Compound, Symmetry, System, Method, Surface formation energy [J/m^2]
hexagonal CdCaAsCl(112̄0) surface, #187, thickness t = 9.3 Å, GGA-PBE, 0.17